Calculated properties

Formula, Symmetry, Case, Functional, Remark, Result
PtAuCu6, Fm-3m, -, GGA-PBEsol, -, density of states within about 0.4 eV of the Fermi level 0.268 states/eV per atom; shear modulus (Hill average) 70.23 GPa; Young's modulus (Hill average) 187.0 GPa; highest zone-centre vibration of the computed cell 248.7 cm⁻¹; energy of mixing from AuCu3 and PtCu3 in the Pm-3m structure -13.68 meV/atom; Poisson's ratio (Hill average) 0.332
Nb3Au5, Im-3m, -, GGA-PBEsol, -, density of states within about 0.4 eV of the Fermi level 1.191 states/eV per atom; highest zone-centre vibration of the computed cell 171.7 cm⁻¹
Cu, #225, -, r²SCAN, -, density of states within about 0.4 eV of the Fermi level 0.299 states/eV per atom
pyrite-type CoSe2, -, -, GGA-PBEsol, -, density of states within about 0.4 eV of the Fermi level 0.716 states/eV per atom; shear modulus (Hill average) 81.34 GPa; Young's modulus (Hill average) 201.8 GPa; elastic constant C11 268.5 GPa; elastic constant C12 60.11 GPa; elastic constant C44 68.86 GPa
rock-salt HfC, Fm-3m, -, r²SCAN, -, "density of states within about 0.4 eV of the Fermi level 0.128 states/eV per atom; Drude plasma energy (mean over directions) 3.673 eV; resistivity times mean free path, ρλ (mean over directions) 27.96 10⁻¹⁶ Ω m²"
BeMg3, #194, -, GGA-PBEsol, -, density of states within about 0.4 eV of the Fermi level 0.323 states/eV per atom; shear modulus (Hill average) 25.54 GPa; Young's modulus (Hill average) 65.17 GPa; elastic constant C11 81.20 GPa; elastic constant C12 32.39 GPa; elastic constant C13 27.88 GPa
GaAlAu, #216, 1 + 1 superlattice, GGA-PBEsol, -, "density of states within about 0.4 eV of the Fermi level 0.291 states/eV per atom; shear modulus (Hill average) 28.47 GPa; Young's modulus (Hill average) 78.31 GPa; highest zone-centre vibration of the computed cell 231.8 cm⁻¹; Drude plasma energy (mean over directions) 7.834 eV; resistivity times mean free path, ρλ (mean over directions) 10.05 10⁻¹⁶ Ω m²"
TiHf, #123, -, LAK, -, density of states within about 0.4 eV of the Fermi level 1.444 states/eV per atom; energy of mixing from Hf and Ti in the Fm-3m structure 32.97 meV/atom
fcc Pd, -, -, GGA-PBE, doubtful, density of states within about 0.4 eV of the Fermi level 1.669 states/eV per atom
HgCd2La3, #164, -, WC, -, density of states within about 0.4 eV of the Fermi level 1.134 states/eV per atom
Pb3La, #221, -, SCAN, doubtful, density of states within about 0.4 eV of the Fermi level 0.533 states/eV per atom
Ru3Pd, Pm-3m, -, GGA-PBE, -, density of states within about 0.4 eV of the Fermi level 1.277 states/eV per atom; shear modulus (Hill average) 158.9 GPa; Young's modulus (Hill average) 398.9 GPa; highest zone-centre vibration of the computed cell 206.5 cm⁻¹; energy of mixing from Pd and Ru in the Fm-3m structure 145.8 meV/atom; Poisson's ratio (Hill average) 0.256
white tin (Sn), -, -, GGA-PBE, -, density of states within about 0.4 eV of the Fermi level 0.479 states/eV per atom
AlB2-type ScB2, -, -, DFT-LDA, -, density of states within about 0.4 eV of the Fermi level 0.298 states/eV per atom
Pb3MgS4, #221, -, GGA-PBEsol, -, density of states within about 0.4 eV of the Fermi level 0.031 states/eV per atom; shear modulus (Hill average) 34.48 GPa; Young's modulus (Hill average) 87.30 GPa; highest zone-centre vibration of the computed cell 158.1 cm⁻¹; Poisson's ratio (Hill average) 0.266; longitudinal speed of sound in a polycrystal 4.027 km/s
Al4Ni3Co, #229, -, GGA-PBE, -, density of states within about 0.4 eV of the Fermi level 0.517 states/eV per atom; spin polarisation near the Fermi level -10.72 %
NiPtAl2, P4/mmm, -, DFT-LDA, -, density of states within about 0.4 eV of the Fermi level 0.414 states/eV per atom
TiHfN2, #123, -, revPBE, -, density of states within about 0.4 eV of the Fermi level 0.396 states/eV per atom
face-centered cubic Ir, -, -, GGA-PBE, -, density of states within about 0.4 eV of the Fermi level 0.987 states/eV per atom
Mg6CdIn, P-6m2, -, WC, -, density of states within about 0.4 eV of the Fermi level 0.383 states/eV per atom
Rh6TiTa, #225, -, GGA-PBEsol, -, density of states within about 0.4 eV of the Fermi level 0.717 states/eV per atom; shear modulus (Hill average) 160.7 GPa; Young's modulus (Hill average) 404.1 GPa; highest zone-centre vibration of the computed cell 273.8 cm⁻¹; energy of mixing from TiRh3 and TaRh3 in the Pm-3m structure -3.968 meV/atom; Poisson's ratio (Hill average) 0.257
Nb3ZrC4, #221, -, GGA-PBE, -, density of states within about 0.4 eV of the Fermi level 0.334 states/eV per atom
PdPt3, Pm-3m, -, GGA-PBEsol, "doubtful: the average over energy may be far from the value at the Fermi level itself, and can even change the other way", density of states within about 0.4 eV of the Fermi level 1.485 states/eV per atom
Rh, #225, -, GGA-PBE, -, density of states within about 0.4 eV of the Fermi level 1.449 states/eV per atom
rock-salt ZrN, -, -, LAK, -, density of states within about 0.4 eV of the Fermi level 0.317 states/eV per atom
Ru3YB2, #191, -, LDA (VWN), -, density of states within about 0.4 eV of the Fermi level 0.679 states/eV per atom
Al4RhIr3, #229, -, GGA-PBEsol, doubtful, density of states within about 0.4 eV of the Fermi level 0.269 states/eV per atom
Cd3BaO4, #221, -, GGA-PBEsol, doubtful, density of states within about 0.4 eV of the Fermi level 0.116 states/eV per atom
B19 AuCd, Pmma, -, AM05, -, density of states within about 0.4 eV of the Fermi level 0.252 states/eV per atom
α-Ca, -, -, r²SCAN, -, density of states within about 0.4 eV of the Fermi level 1.038 states/eV per atom
Sn2SiO4, Fd-3m, -, RPBE, doubtful, density of states within about 0.4 eV of the Fermi level 0.173 states/eV per atom
A15 SnNb3, #223, -, WC, -, density of states within about 0.4 eV of the Fermi level 1.076 states/eV per atom